compound; method; result
Be in Cu at 400 K; r2SCAN; "grain boundary segregation free energy -0.413 eV; segregation energy at the most favorable site -0.595 eV; misfit volume ΔV -2.802 Å3"
F-43m GaP(110) on Fd-3m MgSc2S4(110); r2SCAN+rVV10 with HSE06 band edges; "VBO (GaP − MgSc2S4) 1.60 eV; CBO (GaP − MgSc2S4) 1.21 eV"